{"compound": "Cd4HgS4Te", "space_group": "Imm2", "system": "+2% biaxial strain in the (001) plane, other dimensions held", "method": "GGA-PBEsol", "remark": "without LO-TO splitting", "highest-frequency Γ mode without LO–TO splitting [1/cm]": 255}
{"compound": "chalcopyrite CuGaS2", "space_group": "I-42d", "system": "+1.5% biaxial strain parallel to (001), zero out-of-plane strain", "method": "GW (G₀W₀@HSE06)", "computed bandgap energy [eV]": 2.0, "observed": "unstrained CuGaS2 (chalcopyrite, I-42d): band gap = 2.43 eV (direct)"}
{"compound": "Zn3Ge3P3SbAs2", "space_group": "Cm", "method": "HSE", "E_f [eV/atom]": -0.2}
{"compound": "Rb4HICl2", "space_group": "Cmmm", "method": "r²SCAN", "remark": "doubtful: the cell and its end members may not have kept one structure", "mixing energy relative to Rb4HCl3 and Rb4HI3 in the Cmmm structure [meV per atom]": 3.385}
{"compound": "Pt4S3Se3Te2", "space_group": "P3m1", "method": "HSE", "computed Eg^dir [eV]": 1.288}
{"compound": "In4As2NP", "space_group": "Cm", "system": "+1% [001] uniaxial strain", "method": "r²SCAN", "largest As–ligand distance in the first coordination shell [Å]": 2.704, "mean transverse normal strain [%]": -0.292}
{"compound": "InGa3N4", "space_group": "R3m", "method": "PET-MAD-S 1.6 (machine-learned potential)", "E_f [eV/atom]": -0.5}
{"compound": "Ba4SeSH4", "space_group": "Cmmm", "method": "optB88-vdW", "speed of sound (shear waves, polycrystal) [km/s]": 1.959, "Debye temperature (elastic) [K]": 225.3}
{"compound": "Ge2SnSi5", "space_group": "Cm", "method": "GGA-PBEsol", "E_f [eV/atom]": 0.2}
{"compound": "SrCaPt2Cd", "space_group": "Imm2", "method": "PET-MAD-S 1.6 (machine-learned potential)", "remark": "without LO-TO splitting", "highest-frequency Γ mode without LO–TO splitting [1/cm]": 177}
{"compound": "SrSnS2", "space_group": "Pmc21", "method": "PET-OMat-S (machine-learned potential)", "remark": "doubtful: it includes the strain energy of another functional's geometry", "E_f [eV/atom]": -1.3}
{"compound": "MgCd3SeTe3", "space_group": "P3m1", "method": "r2SCAN+rVV10", "remark": "doubtful: it includes the strain energy of another functional's geometry", "E_f [eV/atom]": -0.7}
{"compound": "ScIrRhGa", "space_group": "F-43m", "method": "MACE-MPA-0 (machine-learned potential)", "G_VRH [GPa]": 73.83, "modulus of elasticity (Hill average) [GPa]": 196.0, "elastic modulus C11 [GPa]": 252.3, "elastic modulus C12 [GPa]": 157.7, "elastic modulus C44 [GPa]": 99.51, "ν (Hill average)": 0.327}
{"compound": "KNaSnF6", "space_group": "P312", "system": "on the lattice of KNaTiF6", "method": "r2SCAN+SOC", "computed Eg^dir [eV]": 6.700}
{"compound": "In2Al2SbAs3", "space_group": "Cm", "method": "LDA", "V/N [Å3/atom]": 26}
{"compound": "Mg2NiO3", "space_group": "Immm", "system": "-1.5% strain along the [100] axis, no transverse cell relaxation", "method": "OFR2", "largest local spin magnetic moment μ_spin [μ_B]": 1.507, "strain energy [meV per atom]": 2.476, "tension-positive uniaxial stress [GPa]": -5.501}